DFT results

Compound  System  Method  Remark  Core-level Ni 2p3/2 binding-energy shift (relative to the substrate's own line) [eV]  Initial-state part of the Ni 2p3/2 shift (relative to the substrate's own line) [eV]  Final-state (screening) part of the Ni 2p3/2 shift (relative to the substrate's own line) [eV]
clean NiSi(010) surface (indexed in Pnma with b as the shortest axis)  surface Ni atom (bonded to H and 4 Si, and to Al of the adsorbate; 0.1 Å above the adsorbate-free surface's top heavy atom) beside reacted AlH3(NMe3) (split into C3H11AlN (on Ni and Si) and H (on Si)), adsorbed at an areal density of 0.89/nm²  r²SCAN ΔSCF on r²SCAN+rVV10 geometries  its lab check passed, but had no case like this; the thin slab distorts; the surface is metastable, as it has a lower form; other products may be lower  -0.17  -0.19  0.02